With DFT (r2SCAN), we obtain for CaCoY2 (space group C2/m) a Ca 3d projected DOS at the Fermi level (states/eV per Ca atom) of 0.68, an Y 4d projected DOS at the Fermi level (states/eV per Y atom) of 0.75 and a Co 3d projected DOS at the Fermi level (states/eV per Co atom) of 0.26.
With DFT (r2SCAN), we obtain for La2AgAuGe2 (space group P-6m2) a La 5d projected DOS at the Fermi level (states/eV per La atom) of 0.32, a La 4f projected DOS at the Fermi level (states/eV per La atom) of 0.018, an Ag 4d projected DOS at the Fermi level (states/eV per Ag atom) of 0.025, an Au 5d projected DOS at the Fermi level (states/eV per Au atom) of 0.026, a Ge 4s projected DOS at the Fermi level (states/eV per Ge atom) of 0.003 and a Ge 4p projected DOS at the Fermi level (states/eV per Ge atom) of 0.053.
With DFT (r2SCAN), we obtain for Ca4In5Sc (space group P4/mmm) a Ca 3d projected DOS at the Fermi level (states/eV per Ca atom) of 0.30, a Sc 3d projected DOS at the Fermi level (states/eV per Sc atom) of 0.93, an In 5s projected DOS at the Fermi level (states/eV per In atom) of 0.044 and an In 5p projected DOS at the Fermi level (states/eV per In atom) of 0.38.
Calculations on Bi5Ti10V (space group I422) with DFT (r2SCAN) yield a Ti 3d projected DOS at the Fermi level (states/eV per Ti atom) of 1.00, a V 3d projected DOS at the Fermi level (states/eV per V atom) of 0.57, a Bi 6s projected DOS at the Fermi level (states/eV per Bi atom) of 0.006 and a Bi 6p projected DOS at the Fermi level (states/eV per Bi atom) of 0.071.
With DFT (r2SCAN), we obtain for Ga3Hf3V2 (space group P63/mcm) a Hf 5d projected DOS at the Fermi level (states/eV per Hf atom) of 0.42, a V 3d projected DOS at the Fermi level (states/eV per V atom) of 0.50, a Ga 4s projected DOS at the Fermi level (states/eV per Ga atom) of 0.005 and a Ga 4p projected DOS at the Fermi level (states/eV per Ga atom) of 0.13.
Calculations on IrPd3B2 (space group C2/m) with DFT (r2SCAN) yield an Ir 5d projected DOS at the Fermi level (states/eV per Ir atom) of 0.33, a Pd 4d projected DOS at the Fermi level (states/eV per Pd atom) of 0.25 and a B 2p projected DOS at the Fermi level (states/eV per B atom) of 0.12.
With DFT (r2SCAN), we obtain for CaAu4Sb (space group F-43m) a Ca 3d projected DOS at the Fermi level (states/eV per Ca atom) of 0.19, an Au 5d projected DOS at the Fermi level (states/eV per Au atom) of 0.077, a Sb 5s projected DOS at the Fermi level (states/eV per Sb atom) of 0.092 and a Sb 5p projected DOS at the Fermi level (states/eV per Sb atom) of 0.81.
With DFT (r2SCAN), we obtain for C2LaRh (space group Cc) a La 5d projected DOS at the Fermi level (states/eV per La atom) of 0.079, a La 4f projected DOS at the Fermi level (states/eV per La atom) of 0.016, a Rh 4d projected DOS at the Fermi level (states/eV per Rh atom) of 0.098 and a C 2p projected DOS at the Fermi level (states/eV per C atom) of 0.034.
Calculations on Co8Ir (space group I4/mmm) with DFT (r2SCAN) yield a Co 3d projected DOS at the Fermi level (states/eV per Co atom) of 0.63 and an Ir 5d projected DOS at the Fermi level (states/eV per Ir atom) of 0.55.
With DFT (r2SCAN), we obtain for Hf (space group Cmcm) a Hf 5d projected DOS at the Fermi level (states/eV per Hf atom) of 0.81.
With DFT (r2SCAN), we obtain for Ga4Ru4Y3 (space group Immm) an Y 4d projected DOS at the Fermi level (states/eV per Y atom) of 0.51, a Ru 4d projected DOS at the Fermi level (states/eV per Ru atom) of 0.71, a Ga 4s projected DOS at the Fermi level (states/eV per Ga atom) of 0.041 and a Ga 4p projected DOS at the Fermi level (states/eV per Ga atom) of 0.34.
Calculations on PdYZn (space group C2/m) with DFT (r2SCAN) yield an Y 4d projected DOS at the Fermi level (states/eV per Y atom) of 0.98, a Pd 4d projected DOS at the Fermi level (states/eV per Pd atom) of 0.14 and a Zn 3d projected DOS at the Fermi level (states/eV per Zn atom) of 0.009.
With DFT (r2SCAN), we obtain for Ag8In3La (space group P3m1) a La 5d projected DOS at the Fermi level (states/eV per La atom) of 0.52, a La 4f projected DOS at the Fermi level (states/eV per La atom) of 0.078, an Ag 4d projected DOS at the Fermi level (states/eV per Ag atom) of 0.035, an In 5s projected DOS at the Fermi level (states/eV per In atom) of 0.097 and an In 5p projected DOS at the Fermi level (states/eV per In atom) of 0.39.
With DFT (r2SCAN), we obtain for Cu4In9Mg11 (space group Cmmm) a Cu 3d projected DOS at the Fermi level (states/eV per Cu atom) of 0.055, an In 5s projected DOS at the Fermi level (states/eV per In atom) of 0.096 and an In 5p projected DOS at the Fermi level (states/eV per In atom) of 0.48.
With DFT (r2SCAN), we obtain for SrPd11Si (space group C2/m) a Sr 4d projected DOS at the Fermi level (states/eV per Sr atom) of 0.17, a Pd 4d projected DOS at the Fermi level (states/eV per Pd atom) of 0.92 and a Si 3p projected DOS at the Fermi level (states/eV per Si atom) of 0.20.
With DFT (r2SCAN), we obtain for Au2Sc2Sn (space group P4/mbm) a Sc 3d projected DOS at the Fermi level (states/eV per Sc atom) of 0.51, an Au 5d projected DOS at the Fermi level (states/eV per Au atom) of 0.043, a Sn 5s projected DOS at the Fermi level (states/eV per Sn atom) of 0.029 and a Sn 5p projected DOS at the Fermi level (states/eV per Sn atom) of 0.22.
With r2SCAN+rVV10, we obtain for BaBiPt (space group P-6m2) a Ba 5d projected DOS at the Fermi level (states/eV per Ba atom) of 0.39, a Pt 5d projected DOS at the Fermi level (states/eV per Pt atom) of 0.51, a Bi 6s projected DOS at the Fermi level (states/eV per Bi atom) of 0.026 and a Bi 6p projected DOS at the Fermi level (states/eV per Bi atom) of 0.90.
With DFT (r2SCAN), we obtain for AuNi2Sc6 (space group Immm) a Sc 3d projected DOS at the Fermi level (states/eV per Sc atom) of 1.06, a Ni 3d projected DOS at the Fermi level (states/eV per Ni atom) of 0.33 and an Au 5d projected DOS at the Fermi level (states/eV per Au atom) of 0.084.
Calculations on Ag4Co2F9 (space group C2/c) with r2SCAN+U yield an Ag 4d projected DOS at the Fermi level (states/eV per Ag atom) of 0.58, a Co 3d projected DOS at the Fermi level (states/eV per Co atom) of 1.20 and a F 2p projected DOS at the Fermi level (states/eV per F atom) of 0.15.
Calculations on AuBiPd4 (space group C2/m) with DFT (r2SCAN) yield a Pd 4d projected DOS at the Fermi level (states/eV per Pd atom) of 0.32, an Au 5d projected DOS at the Fermi level (states/eV per Au atom) of 0.12, a Bi 6s projected DOS at the Fermi level (states/eV per Bi atom) of 0.088 and a Bi 6p projected DOS at the Fermi level (states/eV per Bi atom) of 0.47.
Calculations on CaGa4La3 (space group P4/mmm) with DFT (r2SCAN) yield a Ca 3d projected DOS at the Fermi level (states/eV per Ca atom) of 0.36, a La 5d projected DOS at the Fermi level (states/eV per La atom) of 0.83, a La 4f projected DOS at the Fermi level (states/eV per La atom) of 0.11, a Ga 4s projected DOS at the Fermi level (states/eV per Ga atom) of 0.036 and a Ga 4p projected DOS at the Fermi level (states/eV per Ga atom) of 0.44.
With r2SCAN+rVV10, we obtain for Ca2Co (space group C2/m) a Ca 3d projected DOS at the Fermi level (states/eV per Ca atom) of 0.48 and a Co 3d projected DOS at the Fermi level (states/eV per Co atom) of 0.67.
Calculations on Ga3Ni2Sc (space group P6/mmm) with DFT (r2SCAN) yield a Sc 3d projected DOS at the Fermi level (states/eV per Sc atom) of 0.58, a Ni 3d projected DOS at the Fermi level (states/eV per Ni atom) of 0.49, a Ga 4s projected DOS at the Fermi level (states/eV per Ga atom) of 0.018 and a Ga 4p projected DOS at the Fermi level (states/eV per Ga atom) of 0.24.
Calculations on Fe2In3Sr (space group Cmcm) with DFT (r2SCAN) yield a Sr 4d projected DOS at the Fermi level (states/eV per Sr atom) of 0.28, a Fe 3d projected DOS at the Fermi level (states/eV per Fe atom) of 0.94, an In 5s projected DOS at the Fermi level (states/eV per In atom) of 0.022 and an In 5p projected DOS at the Fermi level (states/eV per In atom) of 0.20.